| Compound | Space group | System | Theory | Remark | Result |
|---|---|---|---|---|---|
| monoclinic Cd4S2TeSe | Pm, #6 | - | LDA | - | B0 57 GPa |
| tetragonal bismuth oxyselenide (Bi2O2Se) | I4/mmm, #139 | (101) face, 3.7 Å thick layer | PBE | - | mean nearest-neighbour (NN) spacing 2.297 angstrom; separation of the film's two opposite outermost atomic planes 1.989 angstrom; separation of the closest pair of atoms 2.130 angstrom |
| monoclinic MnRhP4 | P2/m, #10 | - | r²SCAN | - | net spin moment 0.08 μ_B/atom |
| CaF2-type nickel disilicide(111) slab | - | 12.4 Å thick layer | PBEsol | - | surface energy γ 1.20 J m⁻² |
| mullite-type Bi2Al4O9 | - | neutral Al vacancy (VAl) (6-fold site), periodic cell with 30 atoms | r²SCAN | - | net spin magnetization integrated over the cell 3 Bohr magnetons; maximum local spin moment 0.506 Bohr magnetons |
| theophrastite (H2NiO2) | - | neutral H vacancy (VH), 45-atom supercell at +0.75% (0001) epitaxial strain | PBEsol | - | net spin magnetization integrated over the cell 17 Bohr magnetons; maximum local spin moment 1.566 Bohr magnetons |
| GaAl3AsSb3 | R3m | (11-20) surface, 8.6 Å film | PBE | - | mean nearest-neighbour (NN) spacing 2.600 angstrom; separation of the film's two opposite outermost atomic planes 7.267 angstrom; separation of the closest pair of atoms 2.450 angstrom |
| LaC2 | Fmmm | - | PBEsol | - | elastic Debye temperature θD 337.7 K |
| rhombohedral Li2Pt3SN8 | R-3m, #166 | - | PBE | - | density 7.926 g/cm3; mean nearest-neighbour (NN) spacing 1.916 angstrom; a 6.174 angstrom; cell parameter along the c axis 14.15 angstrom; average bond length from Pt to its 6 closest atoms 2.061 angstrom |
| monoclinic In4AlAs5 | Cm, #8 | - | PET-MAD-S 1.6 (machine-learned potential) | - | atomic volume 27.3 Å³ per atom |
| Re2MoO9 | Cmmm | N substituting for O (site 3 of 4), 1 in 18 | WC | doubtful: it includes the strain energy of another functional's geometry | energy of substitution 3.43 eV |
| monoclinic Hf2ZrTaSe8 | P2/m, #10 | substitutional Sn impurity at the Hf site (SnHf) (site 2 of 2), 1 out of 4 | PBE+D3(BJ) | - | energy of substitution 3.52 eV |
| TiAl3 | C2/m | neutral Ti-on-Al antisite (next to 7 Al and 5 Ti), 24-atom cell, Ti-rich | PBE | doubtful: it includes the strain energy of another functional's geometry | ΔEf -0.25 eV |
| trigonal In4GaAlN6 | P3m1, #156 | neutral In vacancy (VIn) (site 3 of 4), periodic cell with 36 atoms | HSE06 | - | calculated maximum gap around the Fermi energy 1.013 eV; calculated gap between the highest occupied and lowest unoccupied levels 1.013 eV; net spin magnetization integrated over the cell 2.999 Bohr magnetons; maximum local spin moment 0.529 Bohr magnetons |
| tetragonal Pb5S4Se(110) slab | I4/mmm, #139 | 8.8 Å thick layer | LDA | - | electron affinity χ 3.87 eV |
| Mg3H2Cl4 | I4/mmm | - | PBEsol | - | a 7.299 angstrom; cell parameter along the c axis 7.261 angstrom; density 1.860 g/cm3; mean nearest-neighbour (NN) spacing 2.134 angstrom; separation of the closest pair of atoms 1.815 angstrom |
| rhombohedral GeBi2Se2Te2 | R3m, #160 | freestanding sheet, 1 ML | LDA | doubtful | electron affinity χ 4.53 eV |
| Li2VO3 | Cc | (010) surface, 12.7 Å film | PBE | - | mean nearest-neighbour (NN) spacing 1.865 angstrom; separation of the film's two opposite outermost atomic planes 13.55 angstrom; separation of the closest pair of atoms 1.629 angstrom |
| monoclinic Sn4S5Te2Se | Cm, #8 | - | r²SCAN | - | density of states N(E) averaged over approximately EF ± 0.4 eV 0.115 states/eV per atom; enthalpy of mixing ΔH_mix from the R3m end members Sn4S5Se3 and Sn4S5Te3 3.795 meV atom⁻¹ |
| orthorhombic Al3As2Sb(010) slab | Imm2, #44 | 18.8 Å thick layer | PBE+D3(BJ) | - | IP 4.90 eV |
| rock-salt zirconium mononitride(001) slab | Fm-3m, #225 | 6.9 Å thick layer | PBE | - | mean nearest-neighbour (NN) spacing 2.233 angstrom; separation of the film's two opposite outermost atomic planes 4.741 angstrom; separation of the closest pair of atoms 2.161 angstrom |
| tetragonal TiAgAl2(110) slab | P4/mmm, #123 | 4.1 Å thick layer | PBE | - | calculated energy gap 0.00 eV |
| KGaF4 | I-4m2 | (100) surface, 11.2 Å film | LAK | doubtful: the result may owe much to the strain of another method's geometry | calculated energy gap 5.69 eV |
| trigonal WMoSe2Te2 | P3m1, #156 | neutral Mo vacancy (VMo), periodic cell with 24 atoms | HSE06 | - | net spin magnetization integrated over the cell 0.000 Bohr magnetons; maximum local spin moment 0.000 Bohr magnetons |